Simulation summary

r2SCAN run on AgPt4Zn5 in P4/mmm, (110) slab, 8.0 Å thin film finished: surface energy = 1.63 J/m²
r2SCAN run on BaCuGaPd in R3m, (11-20) slab, 6.6 Å thin film finished: surface energy = 0.82 J/m²
LDA run on Mg2HfO4 in C2/m, (010) surface, 8.2 Å film (remark: doubtful: it includes the strain energy of another functional's geometry) finished: surface energy = 1.73 J/m²
r²SCAN+rVV10 run on Ba3MnN3 in P63/m, (0001) slab, 10.9 Å thin film (remark: doubtful: it includes the strain energy of another functional's geometry) finished: surface energy = 0.61 J/m²